Calculated properties

At the HSE06 with spin-orbit coupling level, hexagonal NaTaSe2 [P-6m2] shows an excess of the least direct gap over the band gap by HSE06 with spin-orbit coupling of 0.72 eV and a narrowing of HSE06's band gap by spin-orbit coupling of 0.15 eV.